DFT results

Within rev-vdW-DF2, Ru(acac)2(CO)2 adsorbed on Ru(10-15) precovered with 1.2 acac per nm² (1.69 nm² cell, acac: acetylacetonate) (remark: this method missed its lab check on clean surfaces; an adsorbed state may be short-lived; it binds differently on the clean surface) is found to have a change in adsorption energy from the clean surface (positive if weaker) of 0.63 eV.